Within HSE06-D3(BJ)//r²SCAN+rVV10, the reaction Sb(CH3)3(g) → Sb(CH3)2* + CH3* (dissociative adsorption; Sb(CH3)2 goes to the P atom and CH3 to the Ga atom) at the two atoms of one dimer (bare Ga and bare P) on GaP(001)-2×4 mixed-dimer surface, clean (A_cell = 2.36 nm²) (remark: not checked against measurements) is found to have an E_ads before reaction (negative = bound) of -1.12 eV and a reaction energy relative to the separated reactants of -1.47 eV.
A H interstitial adjacent to a native O interstitial in β-gallium oxide [No. 12] (total spin moment of 0 μB in the +1 charge state and 1 μB in the 0 charge state) was studied in HISS (remark: a lower electronic state was found; one charge is never the lowest (negative U); one vibration describes it poorly; from an extrapolated curve; such values missed their lab check), where its Huang–Rhys factor S for relaxation in charge state 0 from the geometry of charge state +1 equals 130.
Within r²SCAN molecular dynamics, one impact of a neutral 50 eV Ar atom on pristine ruthenium (0001) surface (normal impact, aim point at in-plane distances of 1.49 and 1.54 Å from two outermost-layer Ru atoms, sample at 0 K, depths referenced to the topmost host atom, negative outward) (remark: one trajectory, not a mean) is found to have a distance between the projectile and the closest atom at time 29 fs of 1.67 Å, a distance between the projectile and the closest atom at time 86 fs of 2.50 Å, a distance between the projectile and the closest atom at time 155.6 fs of 2.79 Å, a distance between the projectile and the closest atom at time 220.6 fs of 2.67 Å and a distance between the projectile and the closest atom at time 261.3 fs of 4.06 Å.
Rhenium impurity atoms dissolved in trigonal divanadium nitride (V2N) [No. 162] (chemical-potential range limited by precipitation of the pure elements or by vacancies forming spontaneously, without other compounds as competing phases) was studied in PBEsol on r²SCAN geometries (remark: the same calculation in r2SCAN missed its lab check), where its activation energy for V-vacancy-mediated diffusion at equilibrium under V-rich conditions, referenced to the most stable site equals 6.04 eV and its activation energy for V-vacancy-mediated diffusion at equilibrium under N-rich conditions, referenced to the most stable site equals 4.35 eV.
the elementary step MoCl5* → MoCl4* + Cl* on Al-covered Mo(321) with 5.4 preadsorbed Al atoms per nm² (slab cell with a surface area of 1.11 nm²) was studied in optB88-vdW//rev-vdW-DF2 (remark: the same calculation in rev-vdW-DF2 missed its lab check on clean surfaces' barriers), where its E_TS − E(gas-phase reactant) equals -4.81 eV.
an extra Ni atom in phosphosilicate glass with one P to eight Si (charge +1, Fermi level at mid-gap, mean over cells' lowest sites) was studied in PBEsol on r²SCAN geometries (remark: not checked against measurements; the glass is a bond-switching model), where its dissolution energy relative to bulk Ni equals 2.54 eV and its insertion energy relative to an isolated Ni atom equals -2.92 eV.
gaseous Pt(OH)(dmap) (name: (1-dimethylamino-2-propoxo)(hydroxo)platinum) was studied in binary-encounter-Bethe (BEB) theory on Hartree-Fock orbitals with an ωB97M-V threshold (remark: not checked against measurements), where its 50 eV total electron ionisation (EI) cross-section equals 21.8 Å², its 70 eV total electron ionisation (EI) cross-section equals 23.7 Å², its 100 eV total electron ionisation (EI) cross-section equals 23.6 Å², its 200 eV total electron ionisation (EI) cross-section equals 19.4 Å², its 500 eV total electron ionisation (EI) cross-section equals 11.8 Å² and its 1000 eV total electron ionisation (EI) cross-section equals 7.21 Å².
Within RPBE//rev-vdW-DF2, the reaction IrCl3* + H* → IrCl2* + HCl* on Si-terminated IrSi(011) (axes b < a < c) precovered with 12.7 H per nm² (1.57 nm² cell) (remark: it may split as it lands; the layer rearranges into a higher form than its reference, and a lower one may exist; a lower path may have been missed) is found to have an E_TS − E_IS, with the reactants adsorbed separately as the initial state of 0.91 eV.
Within PBEsol on HSE06 geometries, Pd on Zn's site in wurtzite ZnO [P63mc] (charge 0, spin 1, about Cs symmetry, nucleus: Pd with 4 O at 2.12 to 2.14 Å, part of the defect and with the most spin) (remark: transition-metal guests' couplings missed their lab check; the orbital term is left out, and may be large) is found to have an isotropic ¹⁰⁵Pd hyperfine coupling a of 37.5 MHz and a Pd-105 anisotropic hf coupling b (A_parallel = a_iso + 2b) of -7.38 MHz.
HF on the mixed cobalt/silicon-terminated CoSi2 (110) surface was studied in detailed balance with unit sticking on r²SCAN+rVV10//rev-vdW-DF2 (remark: the same calculation in rev-vdW-DF2 missed its lab check on binding energies), where its log10(k_d/s⁻¹) for desorption at 200 °C equals 11.0, its log10(k_d/s⁻¹) for desorption at 300 °C equals 11.4 and its log10(k_d/s⁻¹) for desorption at 400 °C equals 11.7.
A substitutional F impurity at the O site adjacent to a vacancy on the O sublattice in hexagonal lanthanum oxide [No. 164] (minimum-energy configuration at every charge state) was studied in DD-r²SCAN (remark: not checked against measurements), where its relaxation volume of the defect with charge -1, electron chemical potential at the VBM equals 5.7 Å³ and its defect relaxation volume in charge state -1 at E_F = E_CBM equals 5.2 Å³.
Within r²SCAN+rVV10, Mg_5 on bare Si(100)-p(2×2) with tilted (buckled) dimers (lowest-energy structure found, unreacted with the surface) (remark: this method missed its lab check; may include a change of the surface itself; an atom lies within the surface) is found to have an energy to remove one atom from the cluster as an isolated adatom of -0.14 eV.
Within r²SCAN with HSE06 band edges, a Pd interstitial in zinc blende aluminum phosphide (growth conditions chosen to minimise the dopant's formation energy, Pd chemical potential -0.74 eV referenced to the element) (remark: a lower state may be missing; not checked against measurements) is found to have a charge-state +2 formation energy (E_F at the VB maximum) of 1.15 eV, a charge-state 0 formation energy (E_F at the VB maximum) of 1.53 eV and an E_form (E_F at midgap) of 1.53 eV.
Within PBEsol, AlN in the NaCl (B1) structure containing 8.33% beryllium and 8.33% germanium on the metal sites (stress-free, Al40Be4Ge4N48 SQS supercell, one configuration) (remark: not checked against measurements) is found to have an a lattice parameter of 4.044 Å.
A substitutional Cu impurity at the Ga site adjacent to a substitutional S impurity at the As site in gallium arsenide (GaAs) (trigonal C_3v center, charge q = -1) was studied in RPBE at r²SCAN's lattice, where its d(S–Cu) at the defect (64-atom host supercell, 1 k-point) equals 2.309 Å.
Zr-for-Hf substitution at the (010)-plane 180° ferroelectric domain wall in o-phase (Pca2_1) HfO2 (tetragonal mode preserved across the wall, polar layers in registry, charge state 0, defect at (0, 0, 0) in the nonpolar parent cell, one defect per 53 Å² of wall, wall motion with O remaining inside its cation tetrahedron) was studied in LDA on r²SCAN+rVV10 geometries (remark: not checked against measurements; may be far too low, as this method favours a form midway through the step), where its domain-wall step barrier through the defect, easier direction equals 0.150 eV, its activation energy of the single wall step that crosses the defect, taken in the harder direction equals 0.185 eV and its intrinsic domain-wall motion barrier (no defect) for the same wall area equals 0.191 eV.
an As vacancy near the interface of Al2O3 on cation-terminated In0.5Ga0.5As(001) (d = 2.0 Å from interface 1 on the In0.5Ga0.5As side, upper In0.5Ga0.5As (001) face with cation termination contacting Al2O3, 2×Ga + 2×In coordination) was studied in TASK (remark: one site in one model; one charge is only metastable; includes a wider rearrangement of the stack; the same calculation in HSE06 missed its lab check), where its trap energy E_T − E_V for the +3/+1 transition, with respect to the In0.5Ga0.5As valence band equals -0.74 eV, its trap energy E_T − E_V for the +2/+1 transition, with respect to the In0.5Ga0.5As valence band equals -1.32 eV and its trap energy E_T − E_V for the -1/-2 transition, with respect to the In0.5Ga0.5As valence band equals 1.99 eV.
A surface Sn atom (bonded to 5 O, and to O of the adsorbate; 1.4 Å below the adsorbate-free surface's top heavy atom; one of 2 alike) beside reacted acetylacetone (enol) (split into C5H7O2 (on Sn) and H (on O)) on bare (110) surface of rutile SnO2 (areal coverage of 0.78 per square nanometer) was studied in r²SCAN on r²SCAN+rVV10 geometries (remark: other products may be lower), where its ground-state Bader charge of Sn equals 2.59 e and its Q_Bader of Sn (final state, incl. core-hole charge) equals 2.89 e.
Within rev-vdW-DF2, the elementary step Al(N(CH3)2)Cl2* → N(CH3)2* + AlCl2* on Ni2Al3(10-11) with Al termination (remark: this method missed its lab check) is found to have an activation energy (E_a) relative to the adsorbed reactant state of 1.03 eV and an E_TS − E(gas-phase reactant) of -1.86 eV.
A Zn atom (bonded to 4 O; 2.47 Å from the defect) at interstitial H (charge +1; as a hydroxyl; nearest metals Ga at 2.3 Å, Zn at 2.5 Å, Zn at 2.5 Å, Ga at 2.9 Å and Ga at 3.1 Å) in Ga-Zn-O in the amorphous phase (Ga:Zn at. ratio 2:1) was studied in HSE06 on r²SCAN geometries (remark: such values missed their lab check; a learned potential made the glass), where its ⁶⁷Zn quadrupolar coupling constant C_Q equals -18.2 MHz.
Within HSE06, a substitutional Sb impurity at the Al site in rhombohedral perovskite lanthanum aluminate (minimum-energy configuration at every charge state) (remark: rough, as the host's stress is far from linear; not checked against measurements) is found to have a relaxation volume of the defect with charge +2, electron chemical potential at the VBM of 11.8 Å³, a defect relaxation volume in charge state +2 at E_F = E_CBM of 8.9 Å³, a rate of change of the formation energy with equibiaxial tensile strain in (001), charge +2, Fermi level at the top of the valence band of -240 meV/% and a ∂E_form/∂ε for [100] uniaxial loading with free lateral relaxation, tensile strain positive, charge +2, Fermi energy at the VBM of -53 meV/%.
Within transition-state theory with Eckart tunneling on PBE0-D3(BJ)//ωB97X-D3(BJ), the bimolecular gas-phase exchange SiBr4 + SiH2Cl2 → SiHBr3 + SiHBrCl2 (remark: not checked against measurements) is found to have a log₁₀ of the rate coefficient in cm³ molecule⁻¹ s⁻¹ at 100 °C in the high-pressure limit of -37.4, a log₁₀ of the rate coefficient in cm³ molecule⁻¹ s⁻¹ at 200 °C in the high-pressure limit of -32.7, a log₁₀ of the rate coefficient in cm³ molecule⁻¹ s⁻¹ at 300 °C in the high-pressure limit of -29.6 and a log₁₀ of the rate coefficient in cm³ molecule⁻¹ s⁻¹ at 400 °C in the high-pressure limit of -27.4.
polar orthorhombic (Pca21) HfO2 with Ba on 3.12% of the cation sites and Mo on 3.12% of the cation sites (stress-free, one quasi-random Hf30BaMoO64 cell, single domain, axis 1 the long one and 3 along the polarization as counted from fluorite) was studied in r²SCAN+rVV10 (remark: not checked against measurements), where its stiffness tensor element c11 equals 331 GPa, its stiffness tensor element c22 equals 384 GPa, its stiffness tensor element c33 equals 362 GPa, its stiffness tensor element c23 equals 131 GPa, its stiffness tensor element c13 equals 94 GPa and its stiffness tensor element c12 equals 132 GPa.
a single Si vacancy in the near-interface region of Al2O3 on (001)-oriented Si (0.4 Å into the Si from interface 2, the lower (001) face of Si against Al2O3, at a site bonded to 2 O + 2 Si) was studied in HSE06 (remark: one site in one model; one charge is only metastable; includes a wider rearrangement of the stack; the carrier is trapped on other atoms nearby; its rebonding leaves an atom further out short of a bond; not converged with the cell's size; this method missed its lab check; includes rebonding), where its configuration-coordinate difference ΔQ between the +2 and +1 charge states equals 3.4 amu^½ Å.